{"compound": "amorphous TiO₂ network", "system": "reaction Ti-O + H2O → Ti-OH + H-O of one molecule with one Ti-O bond, at one 1.92 Å bond picked as typical, with the attacked Ti bonded to 6 O, and the leaving O to 3 Ti at angles of 97° and 155° to the bond, before the molecule comes", "method": "r2SCAN+rVV10", "remark": "a learned potential made the glass", "Bader charge of the attacked Ti [e]": 2.31, "Bader charge of the leaving O [e]": -1.18}
{"compound": "amorphous In-Zn oxide (In:Zn = 2:1)", "system": "In atom (bonded to 5 O at 2.08 to 2.21 Å), defect-free, quenched sample 2", "method": "r2SCAN with semicore states", "remark": "such values missed their lab check, which had only other elements; a learned potential made the glass", "quadrupole coupling C_Q of ¹¹⁵In [MHz]": 243}
{"compound": "isolated neutral H–Al atom pair", "system": "lowest electronic state found, head-on collision, by centre-of-mass energy", "method": "scalar-relativistic MP2", "remark": "not checked against measurements", "distance of closest approach (at 1000 eV) [Å]": 0.1048}
{"compound": "tetragonal polymorph of HfO₂ (P42/nmc) with 6.25% of its cation sites taken by Al and 6.25% by Nb", "system": "clamped to the polar phase's (001) plane at +2% biaxial strain, in its own lowest orientation, one quasi-random Hf28Al2Nb2O64 cell", "method": "DFT-LDA", "remark": "not checked against measurements; the tetragonal cell is distorted, and is tetragonal only on average", "mean optical permittivity": 5.06}
{"compound": "amorphous InGaZnO4 (cooled at 270 K/ps)", "system": "O atom (bonded to 4 In at 2.18 to 2.27 Å), defect-free, quenched sample 8", "method": "LAK on r2SCAN geometries", "remark": "such values missed their lab check; a learned potential made the glass", "quadrupole coupling C_Q of ¹⁷O [MHz]": -1.82}
{"compound": "aqueous acid attack by H₃O⁺ on cluster-modeled GaP (Ga(OH)₂(H₂O)-PH₂) with hydrolytic Ga-P bond rupture", "system": "3 further explicit waters, etchant at 1 mol/L, hydrolysis", "method": "B3LYP-D4/C-PCM", "remark": "this method missed its lab check; the metal has fewer neighbors than in many solids, so may react far more easily than its film; the metal may hold too few waters; ωB97M-V's barriers on metals are below measured ones", "Gibbs energy rise at 25 °C (between the two points that set ωB97M-V's barrier) [kJ/mol]": 58.6}
{"compound": "amorphous In-Ga-Zn-O (In:Ga:Zn = 1:3:2)", "system": "O atom (bonded to 2 Ga and 1 Zn at 1.83 to 1.94 Å), defect-free, quenched sample 7", "method": "r2SCAN meta-GGA", "remark": "such values missed their lab check; a learned potential made the glass", "quadrupole coupling C_Q of ¹⁷O [MHz]": 5.68, "field-gradient asymmetry η": 0.34}
{"compound": "bare RuAl (110) substrate", "system": "surface Ru atom (bonded to H, 6 Al and 4 Ru, and to 2 C of the adsorbate; 0.2 Å above the adsorbate-free surface's top heavy atom) beside intact adsorbed acetylacetone (enol), coverage 1.00 per nm²", "method": "PBEsol ΔSCF on r2SCAN+rVV10 geometries", "remark": "its lab check passed, but had no case like this", "core-level Ru 3d5/2 binding-energy shift (relative to the substrate's own line) [eV]": 0.24}
{"compound": "3C-SiC", "system": "palladium interstitial defect", "method": "DD-RSH-CAM", "remark": "a lower state may be missing; a further charge may be stable; this method missed its lab check", "highest stable charge [e]": 2, "lowest stable charge [e]": 0.00}
{"compound": "amorphous In-Ga-Zn-O (In:Ga:Zn = 1:3:6)", "system": "Ga atom (bonded to 4 O; 3.82 Å from the defect) at an O vacancy holding one H (charge -1; as H on metal; the missing O was bonded to 1 In and 2 Zn; nearest metals Zn at 1.8 Å, In at 2.1 Å, Zn at 2.8 Å, Zn at 2.8 Å and Zn at 3.0 Å)", "method": "HSE06 on r2SCAN geometries", "remark": "such values missed their lab check; a learned potential made the glass; it may ionize in a larger cell; metals trap two of the electrons, and in HSE06 such forms are almost never as stable as charge +1", "quadrupole coupling C_Q of ⁷¹Ga [MHz]": 26.2}
{"compound": "Σ11 (7 7 10)/(1 1 14)[1-10] asymmetric tilt grain boundary in bcc W", "method": "RPBE", "remark": "the same calculation in r2SCAN missed its lab check", "grain boundary energy [J/m²]": 2.463}
{"compound": "lanthanum and cerium co-doped monoclinic Hf₀.₅Zr₀.₅O₂ (P21/c) on 6.25% and 3.12% of cation sites respectively, with 1.56% of O sites vacant for charge compensation", "system": "stress-free, one quasi-random Zr15Hf14La2CeO63 cell", "method": "r2SCAN+rVV10", "remark": "not checked against measurements", "shortest edge of the pseudocubic cell [Å]": 5.145, "middle edge of the pseudocubic cell [Å]": 5.255, "longest edge of the pseudocubic cell [Å]": 5.282}
{"compound": "OH-terminated amorphous Al₂O₃ (7.2 OH nm⁻²)", "system": "inhibitor layer of (3-aminopropyl)triethoxysilane (bound by APTES + OH* → SiC9H22NO3* + H2O), 1.11 nm² cell, 0.9 molecules per nm²", "method": "r2SCAN+rVV10", "remark": "another form of the layer is likelier; one patch of a glass that a learned potential made; some protons have moved; the slab has a lower form", "fraction of the surface covered by the molecules' van der Waals spheres": 0.59, "diameter of the widest opening [Å]": 5.5, "mean height of the molecules' top atoms above the surface [Å]": 5.9}
{"compound": "second transition state in the aqueous cleavage of the Si-N bond of SiF3-NHSiH3 (a cluster model of silicon nitride) by two HF", "system": "3 further explicit waters, etchant at 1 mol/L, its parts already together, associative path; at this point: H transfer", "method": "ωB97M-V/SMD//B3LYP-D4", "Si-N Wiberg bond order (bond to the leaving group)": 0.65, "intrinsic atomic orbital charge on the central Si [e]": 2.03, "intrinsic atomic orbital charge on the leaving N [e]": -1.10}
{"compound": "RP-type layered perovskite Sr₂HfO₄", "system": "stress-free, space group P42/ncm, the ideal Ruddlesden-Popper cell's axes a ≤ b", "method": "r2SCAN+rVV10", "remark": "this method missed its lab check", "soft-mode frequency along a [cm-1]": 135, "soft-mode frequency along b [cm-1]": 135, "soft-mode frequency along c [cm-1]": 164, "soft-mode share of the ionic permittivity along a": 0.17, "soft-mode share of the ionic permittivity along b": 0.17, "soft-mode share of the ionic permittivity along c": 0.20}
{"compound": "elementary step CHNC(CH₃)NC* + * → CH₃C(N)NC* + CH* on Ir(111)", "method": "optB88-vdW//rev-vdW-DF2", "remark": "not checked against measurements", "reaction energy (each species adsorbed separately) [eV]": 0.11}